Simulation summary

Formula	Space group	Case	Method	Remark	Result
bare amorphous HfO2 surface	-	reaction Hf* + NbCl5(g) → [1 Nb in Hf's place, with 1 Cl adsorbed]* + HfCl4(g) at a top Hf atom (originally bonded to 5 O), cell area 1.19 nm²	rev-vdW-DF2//r2SCAN+rVV10	not checked against measurements; one patch of a glass that a learned potential made	ΔE_rxn of the conversion -1.13 eV
surface reaction SiH2F2* → SiH2F* + F* on the Si-terminated PtSi(011) surface (axes b < a < c)	-	-	RPBE//rev-vdW-DF2	the reactant is unbound in this method, so this means little	barrier height from the adsorbed reactant to the transition state 0.93 eV
PtAl	P213	off-center C on Al's site	r²SCAN	-	relaxation volume in a 216-site supercell 0.8 Å^3; d_min(defect–Pt) 2.00 Å; distance of the C defect atom from the centre of its site 1.12 Å; Bader net charge of the carbon atom forming the defect -0.67 e
aqueous cleavage of the Zn-O bond of Zn(OH)(H2O)2-OZn(OH)(H2O)2 (a cluster model of an oxide of In, Ga, Zn or Sn, such as IGZO or ITO) by acid hydrolysis with H3O⁺	-	hydrolytic pathway, 1 M etchant, 3 added explicit waters	ωB97M-V/C-PCM//B3LYP-D4	this method missed its lab check; the change with temperature is unreliable; a structure keeps a stray imaginary mode; the metal has fewer neighbors than in many solids, so may react far more easily than its film; the metal may hold too few waters; ωB97M-V's barriers on metals are below measured ones; forms with a further bridge, which can be much lower, were left out	log10(k_Eyring/s⁻¹) per bond at 80 °C with 1 mol/L etchant 8.7; log10(k_Eyring/s⁻¹) per bond at 160 °C with 1 mol/L etchant 9.5
Ge(100)-(2×1), with one Br on each dimer atom	-	etch step (*Ge)2GeBr2 + HBr(g) → (*Ge)GeBr3 + *GeH (HBr breaking the Ge-Ge back bond; once the site has reacted with 1 Br2), 1.28 nm² cell	rev-vdW-DF2//r2SCAN+rVV10	not checked against measurements; includes the strain of a crowded layer; one ligand starts as a bridge to another atom; other bonds change too	energy of the product state with respect to the non-interacting reactants 1.28 eV
gaseous MoF2Cl2⁺	-	doublet, cation of: dichlorodifluoromolybdenum	ωB97X-D3(BJ)	-	central atom–ligand distance d(Mo–F) 1.774 Å; central atom–ligand distance d(Mo–Cl) 2.150 Å; angle Cl-Mo-Cl 105 deg; angle subtended at Mo by Cl and F 106 deg; angle F-Mo-F 126 deg
reaction CBr2I2(g) + e⁻ → CBr2I⁺(g) + I(g) + 2e⁻	-	-	PBE0-D3(BJ)//ωB97X-D3(BJ)	-	minimum energy thermochemically required for the reaction at 0 K 9.24 eV
RhAl	Pm-3m	free-standing (110) nanofilm (thickness 0.63 nm), thickness: 3 atomic layers, top-side adsorbate: ordered Cl at 8 atoms/nm², temperature: 300 K, transport direction: [1-10]	r²SCAN	not checked against measurements; the adsorbed atoms are so close that they probably repel and overlap	ballistic conductance normalised to width 3.25 G₀/nm; ballistic conductance per unit cross-sectional area 0.399 ×10¹⁵ S/m²; ballistic conductance per area normalized to the bulk value 0.969; conductivity relative to bulk at the same constant relaxation time 0.507; ballistic conductance relative to the clean film along the same crystal direction 0.614
Si atom adsorbed on Si–Ta-terminated C40-TaSi2(11-20)	-	most stable termination, unreconstructed	GGA-PBEsol	the same calculation in r2SCAN missed its lab check on pure metals' adatoms; this ideal face wouldn't be stable in equilibrium	migration energy along [001] 1.45 eV; migration barrier across [001] 1.27 eV
sinoite (Si2N2O)	-	pair made of a F dopant on an O site and a vacant N site, charge -1, spin 1/2, about C1 symmetry, nucleus: Si with 3 N at 1.75 to 1.77 Å and 1 Si at 2.51 Å, 2.51 Å from the atom with the most spin	r2SCAN on HSE06 geometries	the isotropic part lacks core polarization	²⁹Si Fermi contact term -524 MHz; b(²⁹Si) (A∥ = a + 2b) -21.9 MHz
amorphous 2:1:2 indium-gallium-zinc oxide	-	O atom (neighbours Ga at 1.91 Å (which has 5 O), Zn at 1.94 Å (4 O), In at 2.07 Å (6 O)), pristine, quenched model 1, 1 eV broadening, energies calibrated against the measured ZnO peak	LAK with a full core hole on r2SCAN geometries	such values missed their lab check; a learned potential made the glass	O K-edge absorption onset at a cross section of 0.25 Mb 531.71 eV; centre of gravity of the oxygen K-edge X-ray absorption spectrum over 528–548 eV 538.72 eV; energy of the 1st of 3 peaks in the oxygen K-edge X-ray absorption spectrum 533.7 eV; O K-edge absorption peak energy (2nd of 3 peaks) 537.3 eV; O K-edge XANES peak position (peak 3 of 3) 543.5 eV
gaseous NiF	-	name: nickel monofluoride	r2SCAN-D4//ωB97X-D3(BJ)	not checked against measurements; an electronic state is unsure; not a one-electron transition, so may not be a spectrum's first strong band	electron affinity (vertical) 1.62 eV
reaction ZrH3(SH)(g) + e⁻ → ZrH2(SH)(g) + H⁻(g)	-	-	ωB97M-V//ωB97X-D3(BJ)	not checked against measurements	minimum energy thermochemically required for the reaction at 0 K 2.28 eV
vapor-phase ligand metathesis of SiH2Cl2 with Al(CH3)3 giving SiH2ClCH3 and Al(CH3)2Cl	-	-	CCSD(T)//ωB97X-D3(BJ)	not checked against measurements	activation enthalpy ΔH‡ at 298 K for the singlet pathway from isolated reactants 66.3 kJ/mol
vacancy-compensated ZB Al0.67Sc0.33N (2.08% of cation sites and 2.08% of N sites vacant)	-	fully relaxed Al31Sc16N47 supercell, one special quasi-random structure	r2SCAN+rVV10	-	cell parameter a 4.538 Å
bixbyite In2O3	Ia-3	pair made of a F dopant on an O site and a vacant In site, charge -1, spin 1/2, on the In site with 6 O at a mean 2.19 Å, about C1 symmetry, nucleus: In with 6 O at 2.08 to 2.22 Å, 2.17 Å from the atom with the most spin	PBEsol on HSE06 geometries	this charge is never the stable one	indium-115 quadrupole coupling constant eQV_zz/h -147 MHz; spin density integrated over the atom's Voronoi cell -0.007 electrons
reaction Sc(C2H5)Cp2* + H* → ScCp2* + C2H6* on Al/Sc-terminated Al3Sc(111)	-	-	r2SCAN+rVV10//rev-vdW-DF2	the same calculation in rev-vdW-DF2 missed its lab check	activation barrier from reactants adsorbed at infinite separation 1.09 eV
the gas-phase dissociative electron attachment e⁻ + CuI2 → CuI⁻ + I	-	-	r2SCAN-D4//ωB97X-D3(BJ)	not checked against measurements; the double hybrid and the other functionals disagree	minimum energy thermochemically required for the reaction at 0 K 0.77 eV
gas-phase ion-pair formation e⁻ + InMe3(py) → InMe3⁻ + pyridine⁺ + e⁻	-	py: pyridine	ωB97M-V//ωB97X-D3(BJ)	not checked against measurements	minimum energy thermochemically required for the reaction at 0 K 9.64 eV
reaction Ru(PhEt)(chd)* + O* → Ru(cyclo[CH2CHCHCHCHCH])(PhEt)* + OH* on Ru(0001)	-	PhEt: ethylbenzene, chd: 1,3-cyclohexadiene	harmonic transition-state theory on optB88-vdW//rev-vdW-DF2	the same calculation in rev-vdW-DF2 missed its lab check on barriers	log10 of the site-normalized forward rate constant in s⁻¹ at unit coverages, 200 °C -6.4; log10 of the site-normalized forward rate constant in s⁻¹ at unit coverages, 300 °C -3.0; log10 of the site-normalized forward rate constant in s⁻¹ at unit coverages, 400 °C -0.5; log₁₀(k_−1/s⁻¹), reverse step, per site with θ = 1 for each reacting adsorbate, T = 300 °C -15.0
isolated Ta atom on substrate-free 1H-MoS2 single layer with a same-side S vacancy pair on nearest-neighbour sites of the upper face	-	binding site reached from above the sheet	r2SCAN+rVV10	-	Bader charge on the Ta atom 1.00 e; m_Hirshfeld(Ta) 0.10 Bohr magnetons; N↑ − N↓ 1 Bohr magnetons; shortest Ta–Mo interatomic distance 2.48 Å; shortest Ta–S interatomic distance 2.54 Å
InGaZnO4 with an amorphous structure	-	O atom (bonded to 3 In and 1 Zn; 3.64 Å from the defect) at interstitial H (charge -1; as a hydroxyl; nearest metals Ga at 2.3 Å, Ga at 2.4 Å, Zn at 2.4 Å, In at 2.6 Å and Zn at 2.7 Å)	HSE06 on r2SCAN geometries	such values missed their lab check; a learned potential made the glass; it may ionize in a larger cell; metals trap two of the electrons, and in HSE06 such forms are almost never as stable as charge +1; includes a lasting rearrangement of the glass; the sign means little, as η is near 1	¹⁷O C_Q 2.66 MHz
monolayer MoS2 with an adsorbed Ag_2 cluster	-	without surface reaction	HSE06+D3(BJ)//r2SCAN+rVV10	the same calculation in r2SCAN+rVV10 missed its lab check	energy of the heaped or upright form less the flat-lying form 0.13 eV
surface step SiI2OC(CH3)(CHC(CH3)(O))* → acac* + SiI2* on the Ni/Si-terminated NiSi(111) surface	-	acac: acetylacetonate	rev-vdW-DF2	this method missed its lab check	barrier height from the adsorbed reactant to the transition state 0.80 eV
wurtzite AlN doped with 33.3% Er on the cation sites	-	fully relaxed Al32Er16N48 supercell, one special quasi-random structure	r2SCAN+rVV10	-	low-frequency dielectric constant for E ⊥ c, clamped cell 9.80; κ_33 (static, fixed strain) 12.82
gas-phase dissociative electron attachment e⁻ + SiF(OMe)3 → SiF(OMe)2 + OCH3⁻	-	-	r2SCAN-D4//ωB97X-D3(BJ)	not checked against measurements	minimum energy thermochemically required for the reaction at 0 K 3.59 eV
Al(CH3)2Cl* on Al-terminated θ-CuAl2(001) with 8.2 Cl* per nm² already present	-	A = 1.46 nm²	rev-vdW-DF2	the surface itself rearranges	net charge of the adsorbed species by Bader analysis 0.01 e; adsorption-induced work function shift Δφ -0.01 eV; maximum harmonic vibrational wavenumber of the adsorbate 3028 1/cm
an isolated pair of neutral Zr and Ag atoms	-	lowest electronic state found, head-on collision, by centre-of-mass energy	scalar-relativistic PBE0	not checked against measurements	classical turning point at 1000 eV 0.686 Å; classical turning point at 3000 eV 0.4841 Å
adsorbed Br2 on bare Cu(111)	-	coverage 1.14 per nm², reacted: split into 2 × Br (on Cu), 1 Br-Br bond opened	r2SCAN+rVV10	-	nonlocal correlation contribution to the adsorption energy (dispersion) -0.38 eV
gas-phase ion-pair formation e⁻ + AuMe2(PMe3) → AuMe2⁻ + PMe3⁺ + e⁻	-	-	ωB97M-V//ωB97X-D3(BJ)	not checked against measurements	minimum energy thermochemically required for the reaction at 0 K 6.19 eV
free pair of neutral sulfur and palladium atoms	-	state: lowest found, energy reference: free atoms	scalar-relativistic LDA	not checked against measurements	interatomic potential at 1.2 Å 35.09 eV; interatomic potential at 1.3 Å 20.15 eV; interatomic potential at 1.4 Å 10.66 eV; interatomic potential at 1.5 Å 4.591 eV; interatomic potential at 1.6 Å 0.739 eV; interatomic potential at 1.8 Å -3.025 eV
OSG (SiCOH) with one methyl group per three Si atoms (modeled as Si30C10O55H30)	-	one He atom	transition-state theory on rev-vdW-DF2 on r2SCAN+rVV10 geometries	not checked against measurements; the glass is a bond-switching model; uncertain by an order of magnitude or more; a real film may be far more permeable; in some cells the top is approximate, as no saddle converged, or what the saddle joins is unconfirmed	decadic logarithm of the gas permeability coefficient in mol/(m s Pa), low-concentration limit, 25 °C, median of 5 model cells -15.3; decadic logarithm of the gas permeability coefficient in mol/(m s Pa), low-concentration limit, 200 °C, median of 5 model cells -14.3; decadic logarithm of the gas permeability coefficient in mol/(m s Pa), low-concentration limit, 400 °C, median of 5 model cells -13.8